AlHCp adsorbed on Al/Ru-terminated RuAl(110) | rev-vdW-DF2 (remark: an adsorbate's ring lies on the surface, and has nearly left its metal; some starts fell apart, so it may be short-lived) | shortest Al–Ru bond length between adsorbate and surface 2.44 Å | shortest Al-Al bond length at the adsorbate/surface interface 2.57 Å | shortest C–Ru bond length between adsorbate and surface 2.23 Å | shortest H–Ru bond length between adsorbate and surface 1.69 Å | longest carbon-carbon bond length in the adsorbate 1.53 Å | Al–C bond length in the adsorbate 2.06 Å